Simulation summary

When an H atom (of a hydroxyl; nearest O at 0.979 and 2.02 Å; its O has Ga at 1.92 Å (which has 5 O), Zn at 2.09 Å (4 O), Zn at 2.13 Å (4 O)) at interstitial H (charge +1; as a hydroxyl; nearest metals Zn at 2.4 Å, Zn at 2.4 Å, Zn at 2.4 Å, Ga at 2.4 Å and In at 2.7 Å) in low-density a-InGaZnO4 (ρ = 5.53 g/cm³) is calculated with LAK on r2SCAN geometries (remark: such values missed their lab check, which had only other elements; a learned potential made the glass), the ²H quadrupole coupling constant C_Q is 0.252 MHz and the η (EFG) is 0.06.